Simulation summary

At the r2SCAN+rVV10 level, Ca3 Cu2 I2 O4 (space group I4/mmm) shows a depth of the monolayer conduction band minimum below the vacuum level of 5.76 eV, a monolayer thickness between outermost atomic centers of 9.57 Å, a lattice strain on going from bulk to free-standing monolayer of 0.0 %, a d_interlayer (bulk) of 12.81 Å and a distance of closest approach between atoms of different layers of 4.25 Å.